Simulation summary

formula; space group; case; theory; remark; result; experiment
BaSrRu2O6; P4/mmm, tetragonal; -; MACE-MPA-0 (machine-learned potential); -; "Hill-averaged shear modulus GH 58.91 GPa; Hill Young's modulus EH 157.9 GPa; elastic stiffness coefficient c11 225.9 GPa; elastic stiffness coefficient c12 135.0 GPa; elastic stiffness coefficient c13 131.9 GPa; elastic stiffness coefficient c33 232.3 GPa"; -
cubic perovskite PbMoO3; -; -; PET-MAD-S 1.6 (machine-learned potential); -; "Hill-averaged shear modulus GH 56.70 GPa; Hill Young's modulus EH 155.3 GPa; elastic stiffness coefficient c11 294.4 GPa; elastic stiffness coefficient c12 149.5 GPa; elastic stiffness coefficient c44 48.08 GPa; ν_VRH 0.369"; -
Sr2MoMnO6; P4/mmm, tetragonal; -; PET-OMat-S (machine-learned potential); -; "Hill-averaged shear modulus GH 71.25 GPa; Hill Young's modulus EH 180.1 GPa; elastic stiffness coefficient c11 253.6 GPa; elastic stiffness coefficient c12 65.66 GPa; elastic stiffness coefficient c13 82.91 GPa; elastic stiffness coefficient c33 182.2 GPa"; -
Ca4Bi2O; I4/mmm; -; PBEsol; -; "Hill-averaged shear modulus GH 31.57 GPa; Hill Young's modulus EH 78.00 GPa; elastic stiffness coefficient c11 100.2 GPa; elastic stiffness coefficient c12 25.26 GPa; elastic stiffness coefficient c13 26.33 GPa"; -
Ag3Cu3Sn2; Pmm2, orthorhombic; -; PET-OMat-S (machine-learned potential); -; "Hill-averaged shear modulus GH 16.85 GPa; Hill Young's modulus EH 47.42 GPa"; -
TiNbI8; C2, monoclinic; -; MACE-MPA-0+D3(BJ) (machine-learned potential); -; "Hill-averaged shear modulus GH 8.08 GPa; Hill Young's modulus EH 20.03 GPa; ν_VRH 0.239"; -
SnReTe4; P2/m, monoclinic; -; PET-OMAD-S (machine-learned potential); doubtful: it relaxed to a cell whose proportions differ from the given one's by over 8%; "Hill-averaged shear modulus GH 17.65 GPa; Hill Young's modulus EH 46.21 GPa; ν_VRH 0.309; polycrystalline longitudinal elastic wave velocity vl 2.796 km/s; polycrystalline transverse sound velocity 1.470 km/s; Debye temperature derived from elastic moduli 161.9 K"; -
CuAu-ordered GaP0.5As0.5; -; -; r2SCAN; -; "Hill-averaged shear modulus GH 56.62 GPa; Hill Young's modulus EH 138.6 GPa; elastic stiffness coefficient c11 176.9 GPa; elastic stiffness coefficient c12 27.00 GPa; elastic stiffness coefficient c13 55.10 GPa"; -
CsCl-type CsI; -; -; r2SCAN+D3(BJ); -; "Hill-averaged shear modulus GH 8.42 GPa; Hill Young's modulus EH 20.87 GPa; elastic stiffness coefficient c11 25.61 GPa; elastic stiffness coefficient c12 7.22 GPa; elastic stiffness coefficient c44 7.94 GPa"; shear modulus = 7.28 GPa (CsCl type, 295 K, Hill average of measured single-crystal constants, ultrasonic pulse), Young's modulus = 18 GPa, C11 = 24.5 GPa (CsCl type, single crystal, 298 K), C12 = 6.61 GPa (CsCl type, single crystal, 298 K), C44 = 6.2 GPa (single crystal, 293 K, ultrasonic)
TiAgAl; P3m1, trigonal; -; EAM (force field); -; "Hill-averaged shear modulus GH 22.77 GPa; Hill Young's modulus EH 62.75 GPa; elastic stiffness coefficient c11 134.6 GPa; elastic stiffness coefficient c12 74.28 GPa; elastic stiffness coefficient c13 58.18 GPa; elastic stiffness coefficient c33 122.8 GPa"; -
CSi7; Amm2, orthorhombic; -; PET-OMat-S (machine-learned potential); -; "Hill-averaged shear modulus GH 64.02 GPa; Hill Young's modulus EH 157.2 GPa; ν_VRH 0.227; empirically estimated Vickers hardness 9.667 GPa; polycrystalline longitudinal elastic wave velocity vl 8.584 km/s; polycrystalline transverse sound velocity 5.099 km/s"; -
PtCuAl2; P4mm, tetragonal; -; EAM (force field); doubtful: it relaxed to a cell whose proportions differ from the given one's by over 8%; "Hill-averaged shear modulus GH 43.47 GPa; Hill Young's modulus EH 116.3 GPa; elastic stiffness coefficient c11 200.1 GPa; elastic stiffness coefficient c12 79.22 GPa; elastic stiffness coefficient c13 99.22 GPa; elastic stiffness coefficient c33 131.6 GPa"; -
Ca6ZnCoTi2O12; R32, rhombohedral; -; rigid-ion Morse (force field); -; "Hill-averaged shear modulus GH 57.44 GPa; Hill Young's modulus EH 147.7 GPa; elastic stiffness coefficient c11 183.6 GPa; elastic stiffness coefficient c12 93.37 GPa; elastic stiffness coefficient c13 50.72 GPa; elastic stiffness coefficient c33 279.7 GPa"; -
ScN; F-43m; on the lattice of InN; PBE; -; "Hill-averaged shear modulus GH 47.38 GPa; Hill Young's modulus EH 121.3 GPa; elastic stiffness coefficient c11 132.6 GPa; elastic stiffness coefficient c12 72.00 GPa; elastic stiffness coefficient c44 63.94 GPa"; -
MnNiF4; Cmmm, orthorhombic; -; PET-OMat-S (machine-learned potential); -; "Hill-averaged shear modulus GH 34.60 GPa; Hill Young's modulus EH 92.45 GPa"; -
CdMgSSe; R3m, rhombohedral; -; MACE-MPA-0+D3(BJ) (machine-learned potential); -; "Hill-averaged shear modulus GH 13.53 GPa; Hill Young's modulus EH 37.37 GPa; elastic stiffness coefficient c11 77.91 GPa; elastic stiffness coefficient c12 44.11 GPa; elastic stiffness coefficient c13 36.12 GPa; elastic stiffness coefficient c33 80.84 GPa"; -